With HSE06, we obtain for AuCu3-type YSn₃ (remark: not checked against measurements) a spin-summed Fermi surface area of 33.5 Å⁻², a v_F (Fermi-surface average) of 11.8 ×10⁵ m/s and a Fermi-level DOS per atom of 0.506 states/(eV atom).
With ωB97M-V//ωB97X-D3(BJ), we obtain for gaseous Hf(vinyl)4 (name: tetravinylhafnium) an energy change of the cation on relaxation from the neutral geometry (with rearrangement) of -4.00 eV.
With RPBE//rev-vdW-DF2, we obtain for CH₃CHC(O)CHCHCHCH* on Rh(111) (remark: the same calculation in rev-vdW-DF2 missed its lab check) a formation energy E_f with respect to gaseous CH₄, H₂O and H₂ of 8.67 eV.
Calculations on Ru(EtCp)2 adsorbed on bare Si0.5Ge0.5(100), with buckled dimers (p(2×2)) (coverage 0.82 per nm², intact) with r2SCAN+rVV10 (remark: partly dissociated, with a bond stretched by over 18%; one random arrangement of the alloy) yield a d_min(Ru_ads-Ge_surf) of 2.54 Å, a d_min(C_ads-Si_surf) of 2.01 Å, a largest Δd(Ru-C) on adsorption of 0.642 Å, a largest change in C-C bond length on adsorption of 0.077 Å and a largest Δd(C-H) on adsorption of 0.018 Å.
Calculations on the fcc rhodium (111) junction with a 7-atomic-plane hcp titanium (0001) liner (listed from the bottom up, matched at 16:13:16 surface cells, strained by up to 1%, each crystal's close-packed rows turned from the last one's by 14° then 14°, the two leads twinned) with r²SCAN (remark: this method missed its lab check; an idealized interface) yield a Ti/upper Rh interface work of adhesion of 5.46 J m-2.
Calculations on the reaction C6H17N2Si* + H2O → SiMe2(NMe2)2 + OH* at a full inhibitor layer of bis(dimethylamino)dimethylsilane (bound by SiMe2(NMe2)2 → SiC6H17N2* + ½ H2; 2.0 per nm²) on bare (110) face of molybdenum (1.54 nm² cell) with r2SCAN+rVV10 (remark: this method missed its lab check on layers' densities and losses; includes a rearrangement of the surface) yield an activation barrier from the adsorbed state of 0.65 eV.
Calculations on an O atom (neighbours Ga at 1.88 Å (which has 4 O), Ga at 1.93 Å (5 O), Zn at 1.93 Å (4 O)) in amorphous In-Ga-Zn oxide (In:Ga:Zn = 1:3:2) (defect-free, quenched sample 1) with LAK ΔSCF on r2SCAN geometries (remark: not checked against measurements; a learned potential made the glass) yield an O 1s XPS binding energy shift vs. the mean over O atoms in the defect-free film of 0.45 eV.
With r2SCAN+rVV10, we obtain for an inhibitor layer of trimethoxy(propyl)silane (bound by Si(nPr)(OMe)3 → SiC5H13O2* + CH3O*) on a-MoO₃ with 4.1 OH/nm² (Mo native oxide model) (1.46 nm² cell) (remark: this method missed its lab check on layers' densities and losses; not fully relaxed; one patch of a glass that a learned potential made; the reference surface relaxed to a lower form) a reaction energy per molecule for raising the grafting density from 0.7 to 1.4 nm⁻² of -1.19 eV and a reaction energy per molecule for raising the grafting density from 1.4 to 2 nm⁻² of -0.37 eV.
With binary-encounter-Bethe (BEB) theory on Hartree-Fock orbitals with an ωB97M-V threshold, we obtain for gaseous GeH2FCl (name: chlorofluorogermane) (remark: not checked against measurements) a total cross section for ionization by electron impact at 12 eV of 0.0197 Å², a total cross section for ionization by electron impact at 15 eV of 0.590 Å², a total cross section for ionization by electron impact at 20 eV of 2.19 Å², a total cross section for ionization by electron impact at 30 eV of 4.70 Å², a total cross section for ionization by electron impact at 50 eV of 6.84 Å² and a total cross section for ionization by electron impact at 70 eV of 7.36 Å².
Calculations on an O atom (bonded to 2 Si at 1.63 to 1.64 Å with an angle of 132°; 2.5 Å from the defect's centre; 2.8 Å into the amorphous SiO2 from the interface) at an O vacancy (charge 0; 2.7 Å into the amorphous SiO2 from the interface) in a stack of SiO₂ film on the Si(001) substrate in model 3 with HSE06 (remark: one small model of the interface) yield a ground-state IAO charge of O of -0.92 e.
With LAK on r2SCAN geometries, we obtain for an O atom (bonded to 4 In; 3.74 Å from the defect) at an O vacancy (charge 0; the missing O was bonded to 3 In; nearest metals In at 1.4 Å, In at 2.1 Å, In at 2.4 Å, In at 3.3 Å and In at 3.3 Å) in amorphous ternary oxide containing indium and zinc in a mole ratio of 2 to 1 (remark: such values missed their lab check; a learned potential made the glass) an oxygen-17 quadrupolar coupling C_Q of -1.87 MHz.
With transition-state theory on RPBE with r2SCAN+rVV10's prefactor, we obtain for an isolated Ru adatom on Ru(0001) with in-surface Ti at a concentration of 1/4 ML (remark: not checked against measurements; the added element's arrangement is assumed) a single-path hopping rate in the most favourable direction at 25 °C of 50 s⁻¹, a single-path hopping rate in the most favourable direction at 100 °C of 7700 s⁻¹, a single-path hopping rate in the most favourable direction at 250 °C of 2.4e+06 s⁻¹ and a single-path hopping rate in the most favourable direction at 400 °C of 5.8e+07 s⁻¹.